Simulation summary

Compound, Functional, Remark, ΔE_form [eV]
fourfold vacancy beside Sc in ZrO2 at Δμ(O) = −4 eV, "VASP (PBEsol, Makov-Payne)", Fermi level 2 eV below the conduction edge, 1.27
O3c vacancy with Sn and Sr neighbors in HfO2 under Δμ(O) = −3 eV, "Our DFT code (r2SCAN, Freysoldt)", Fermi level 2 eV below the conduction edge, 2.46